Simulation summary

Crystal; Space group; Case; Theory; Remark; Result
CrAlB₃; No. 8; (010)-oriented surface, 4.4 Å film; DFT-PBE; doubtful: it includes the strain energy of another functional's geometry; E_surf 2.39 J/m²
rock-salt SrO; Fm-3m; (001) surface, 7.8 Å film; DFT-r2SCAN; doubtful: it includes the strain energy of another functional's geometry; E_surf 0.64 J/m²
RuZnB₄; No. 25; (110)-oriented surface, 7.3 Å film; DFT-PBE; -; "mean nearest-neighbor separation 1.832 Å; film thickness (nucleus to nucleus) 5.566 Å; smallest interatomic separation 1.618 Å"
InScO₃; No. 12; (100)-oriented surface, 11.6 Å film; DFT-PBE; -; E_surf 0.81 J/m²
BiSb3S3Te3; Cm; sheet, 1 layer; PBE+D3(BJ); -; "mean nearest-neighbor separation 2.844 Å; thickness between the outermost atoms 7.208 Å; lattice constant a 4.087 Å; b 7.050 Å"
face-centered cubic Au; -; -; WC; -; D(E) averaged from about 0.4 eV below to about 0.4 eV above EF 0.284 states/eV per atom
In2Ga3As3Sb2; Cm; neutral As vacancy (site 3 of 3), 30-atom cell, from the pure elements; MACE-MPA-0 (machine-learned potential); -; E_f 1.38 eV
YP; No. 225; (001)-oriented surface, 14.0 Å film; DFT-PBEsol; -; "mean nearest-neighbor separation 2.768 Å; film thickness (nucleus to nucleus) 11.30 Å; smallest interatomic separation 2.720 Å"
CdI2-type MgI₂; -; -; LDA (VWN); -; electron effective mass m* 0.47 mₑ
kyanite (Al₂SiO₅); -; neutral V_Al center (site 3 of 4), 32-atom cell, from the pure elements; DFT-r2SCAN; -; E_f 13.79 eV
PdSe₂; No. 205; -; DFT-PBEsol; -; lattice constant a 6.155 Å
monoclinic CoGe; No. 12; (010)-oriented surface, 9.3 Å film; DFT-PBEsol; -; D(E) averaged from about 0.2 eV below to about 0.2 eV above EF 0.842 states/eV per atom
RuNiSnSi; No. 31; -; SevenNet-l3i5 (machine-learned potential); -; heat of formation -0.39 eV/atom
Cu₂InAlO₄; No. 164; (112̄0)-oriented surface, 4.6 Å film; DFT-PBEsol; -; "mean nearest-neighbor separation 1.852 Å; film thickness (nucleus to nucleus) 3.313 Å; smallest interatomic separation 1.781 Å"
NiP2O6; P-31m; (11-20) surface, 9.0 Å film; DFT-PBEsol; not the ground state; E_surf 1.32 J/m²
HfZrN2; Pmmn; (001) surface, 5.5 Å film; DFT-PBE; -; "mean nearest-neighbor separation 2.203 Å; film thickness (nucleus to nucleus) 4.063 Å; smallest interatomic separation 2.187 Å"